Simulation summary

PBEsol predicts that the scandium rhodium iridium germanide Sc₃RhIr₂Ge₃ in Amm2, No. 38 has a mean density of states in a window of roughly ±0.2 eV centred on E_F of 0.334 states/eV per atom.

r2SCAN gives Cs₂WBr₄I₂ in I4/mmm, No. 139 (remark: doubtful: a missing or small moment may come from starting with too little spin, or none) a mean density of states in a window of roughly ±0.2 eV centred on E_F of 1.320 states/eV per atom.

HSE06 predicts that the silver manganese fluoride AgMnF₃ in Pm-3m, No. 221 (in the unit cell of AgZnF₃) has a mean density of states in a window of roughly ±0.2 eV centred on E_F of 0.058 states/eV per atom, an electron spin polarization in an energy window around E_F of 71.39 % and a maximum spin magnetic moment on a single atom of 4.612 μB.

PBEsol gives B19 NbPt (shear strain of +1.2% between the [010] and [001] directions) a mean density of states in a window of roughly ±0.2 eV centred on E_F of 0.836 states/eV per atom, an avg. Fermi velocity v_F of 4.124 10⁵ m/s, an E_strained − E_unstrained of 0.584 meV atom⁻¹ and a shear stress σ_s of 0.970 GPa.

HSE06 gives intermetallic Hf₄TiAl₃ in Fmmm, No. 69 (biaxially strained by +4.5% in the (001) plane) a mean density of states in a window of roughly ±0.2 eV centred on E_F of 0.619 states/eV per atom.

LDA gives NbRu2Al3 in P4/mmm a mean density of states in a window of roughly ±0.2 eV centred on E_F of 0.706 states/eV per atom.

BEEF-vdW gives Y4InGaN2 in P-6m2 a mean density of states in a window of roughly ±0.2 eV centred on E_F of 0.570 states/eV per atom.

LAK gives In₄AlPSb₄ in R3m, No. 160 a mean density of states in a window of roughly ±0.2 eV centred on E_F of 0.034 states/eV per atom.

rev-vdW-DF2 predicts that the tantalum gallium selenide Ta₂GaSe₂ in R-3m, No. 166 (biaxially strained by +1.5% in the (0001) plane) has a mean density of states in a window of roughly ±0.2 eV centred on E_F of 0.459 states/eV per atom, an E_strained − E_unstrained of 4.513 meV atom⁻¹ and an average in-plane stress (tensile positive) of 2.421 GPa.

MS-PBEl gives Heusler MnIr₂Ga a mean density of states in a window of roughly ±0.2 eV centred on E_F of 0.608 states/eV per atom, an avg. Fermi velocity v_F of 3.016 10⁵ m/s, an electron spin polarization in an energy window around E_F of 92.47 % and a maximum spin magnetic moment on a single atom of 3.562 μB.

PBEsol gives Ti₂Fe₂Rh₂AlGa in P-4m2, No. 115 a mean density of states in a window of roughly ±0.2 eV centred on E_F of 0.132 states/eV per atom, an isotropic shear modulus μ (Hill approximation) of 117.9 GPa, a VRH-averaged elastic modulus E of 299.5 GPa, a C11 of 374.8 GPa, a C12 of 135.4 GPa and a C13 of 140.7 GPa.

BEEF-vdW predicts that intermetallic Y₂AuPd₃ in P4mm, No. 99 (remark: doubtful) has a mean density of states in a window of roughly ±0.2 eV centred on E_F of 0.417 states/eV per atom.